Compound, Symmetry, Method, Exfoliation energy [meV/Å²], Depth of a free layer's highest filled level below the vacuum's [eV], Net moment of a free layer [μB per nm²], Calculated excess of a free layer's band gap over the crystal's [eV], Step in the vacuum level across a free layer [eV]
Cl2GeSc2, R-3m, rev-vdW-DF2, 13.8, 4.57, 0, 0.00, 0.00